Calculated properties

1. tetragonal ScRhAu₂ (space group I4/mmm): SevenNet-0 (machine-learned potential) (remark: doubtful: it relaxed to a cell whose proportions differ from the given one's by over 8%) elastic constant C44 23.38 GPa, Poisson's ratio (Hill average) 0.422, longitudinal speed of sound in a polycrystal 3.513 km/s, transverse speed of sound in a polycrystal 1.287 km/s, elastic Debye temperature 169.0 K
2. ScGeSb3Te7 (space group P3m1), Br substituting for Te (site 6 of 7), 1 in 28: r²SCAN+rVV10 lattice constant a 4.243 Å, lattice constant c 24.01 Å, mean distance from the doped site to its 6 nearest neighbours 3.196 Å, change in volume per atom -0.001 %
3. tetragonal Cu₂MoSe₄ (space group I4̄2m), atomically thin sheet, 2 monolayers: HSE12s electron affinity 4.35 eV
4. monoclinic YIn₂GaAl₃N₇ (space group Cm): PET-MAD-S 1.6 (machine-learned potential) volume 12.9 Å³ per atom
5. TaRh (space group P4/mmm), (101) surface, 9.1 Å film: PBEsol (remark: doubtful: the cells may differ in a second way, such as a distortion that only some of them made, so their differences needn't come from the stated change) density of states within about 0.2 eV of the Fermi level 0.887 states/eV per atom
6. monoclinic ZrSnS₄ (space group C2/m): rVV10 volume 23.5 Å³ per atom
7. Au9Ga2Bi (space group P6/mmm), Si substituting for Ga, 1 in 6: r²SCAN substitution energy 0.82 eV
8. La2FeSnO6 (space group R-3), Y substituting for La, 1 in 6: BEEF-vdW (remark: not the ground state) calculated widest gap near the Fermi level 0.755 eV, calculated gap between filled and empty levels 0.297 eV
9. Mg₃PtPd, (001)-oriented slab, film thickness ca. 9 Å, Miller indices {110} in the underlying tetragonal lattice, Ag substitution at the outermost Mg positions: HSE12s calculated band gap 0.00 eV
10. Cs2TaOCl5 (space group I4mm), neutral Cs interstitial, 36-atom cell: LC-ωPBE largest spin moment on one atom 0.742 μB
11. triclinic CuZn₂P₂O₈ (space group P1̄), (001) surface plane, 18.4 Å thin film: BEEF-vdW net moment 0.08 μB per atom
12. monoclinic CaMg₃Mo₄O₁₆ (space group C2): MS2 (remark: doubtful: it includes the strain energy of another functional's geometry) energy of formation -2.44 eV per atom
13. trigonal Rh₃Zn₂Sb (space group P3̄m1), (112̄0) surface plane, 8.7 Å thin film: r²SCAN work function 4.83 eV
14. Ca2Au3Zn6 (space group P31m): r²SCAN density of states within about 0.4 eV of the Fermi level 0.387 states/eV per atom
15. trigonal Hf₃S₃Se₂Te (space group P3m1), point defect v_Hf (q = 0) (next to 3 S), 36 atoms/cell: rVV10 density of states within about 0.4 eV of the Fermi level 0.168 states/eV per atom
16. V2Ni9Ga (space group P4/mmm), Si substituting for Ga, 1 in 4: PBEsol (remark: doubtful) net spin moment of the cell 2.155 μB
17. orthorhombic Ca₄Al₃Si (space group Pmm2), point defect Ga_Si, 1/4 substitution: PET-OMat-S (machine-learned potential) substitution energy 0.23 eV
18. hexagonal Nb₄InC₂Bi (space group P6̄m2), (112̄0) surface plane, 6.5 Å thin film: PBEsol density of states within about 0.2 eV of the Fermi level 0.689 states/eV per atom
19. monoclinic ScIn₄N₅ (space group Cm): r²SCAN+D3(BJ)-ATM energy of formation -0.47 eV per atom
20. orthorhombic Ga₂AlSb₃ (space group Cmc2₁), (100) surface plane, 19.4 Å thin film: PBEsol electron affinity 3.87 eV
21. rhombohedral Ga₃B₂P₃Sb₂ (space group R3m), (112̄0) surface plane, 3.8 Å thin film: LDA (remark: doubtful: it includes the strain energy of another functional's geometry) surface energy 0.52 J/m²
22. SrPd₂Si₂, (100)-oriented slab, ≈8 Å thick, Pd → Zn substitution at the outermost Pd sites: vdW-DF-cx work function 3.34 eV
23. orthorhombic Zn₃SSeTe (space group Imm2), (100) surface plane, 6.1 Å thin film: rVV10 electron affinity 3.97 eV
24. orthorhombic B₂NP (space group Pmn2₁): r²SCAN hole mass (harmonic mean over directions) 0.349 m_e